First-principles data

Zn<sub>2</sub>SnSe<sub>4</sub> [#121] by hybrid DFT (HSE06) => volume per atom 26 Å³/atom
Ti4NbOs2Cu [P4/mmm] by DFT (r2SCAN) => volume per atom 15 Å³/atom